Computed values

r2SCAN+rVV10 predicts that ThCr2Si2-type SrPd2Sb2 (I4/mmm) has a formation energy of -0.8 eV/atom. r2SCAN+rVV10 predicts that BiBrF2 (P21/m, #11) has a formation energy of -2.0 eV/atom. DFT-r2SCAN predicts that K3Si3B2O10Cl (P21212, #18) has a formation energy of -2.7 eV/atom. DFT-PBEsol gives Pb3Zr2N2S2 (P-3m1, #164) a formation energy of -0.9 eV/atom. DFT-PBE predicts that Pd2TeCl2 (Ibam, #72) has a formation energy of -0.5 eV/atom. r2SCAN+rVV10 gives ScCuP2 (P4/nmm, #129) a formation energy of -0.9 eV/atom. DFT-r2SCAN predicts that KB5C (P4/nmm, #129) has a formation energy of -0.2 eV/atom. DFT-r2SCAN predicts that RbSbO3 (Fd-3m) has a formation energy of -1.7 eV/atom.